[DD-PBE0] interstitial H in non-crystalline InGaZnO4, simulation cell of 168 atoms, sample ID 5, Fermi level at the conduction band bottom, energies vs. ½H2 (remark: a learned potential made the glass; not checked against measurements): min. E_f over sites (charge state +1) = -0.58 eV, energy of formation at the most favourable site (charge -1, only the hydride included at -1) = 0.13 eV